First-principles data

1. Si32C16O48H32 supercell representing OSG (SiCOH) with one CH2 bridge per three oxygen bridges, reaction Si-O + H2 → Si-H + H-O of one molecule with one Si-O bond, at one 1.63 Å bond picked as typical, with the attacked Si bonded to 4 O, and the leaving O to 2 Si at an angle of 144° to the bond: r²SCAN+rVV10 (remark: this method missed its lab check on reaction energies; the glass is a bond-switching model) reaction Gibbs energy at 25 °C and 1 bar partial pressure of each gas 2.06 eV, reaction Gibbs energy at 400 °C and 1 bar partial pressure of each gas 2.53 eV, reaction Gibbs energy at 900 °C and 1 bar partial pressure of each gas 3.16 eV
2. reaction Ir(CH2CHCH2)(CO)3(g) → Ir(s) + 13/4 C(s) + 3/2 CO2(g) + 5/4 CH4(g): RPBE//rev-vdW-DF2 (remark: this method missed its lab check, putting depositions too far uphill) reaction energy (electronic) -2.73 eV, free energy change of the reaction at 200 °C, 1 bar of each gas -3.43 eV, free energy change of the reaction at 300 °C, 1 bar of each gas -3.56 eV, free energy change of the reaction at 400 °C, 1 bar of each gas -3.69 eV